DFT results

Crystal & Space group & Functional & ΔE$_f$ [eV atom⁻¹] \\
\hline
Cd$_3$HgSb$_4$As$_2$P$_2$ & Cm & SOGGA & 0.12 \\
RaSrSeTe & R3m & SCAN & -2.07 \\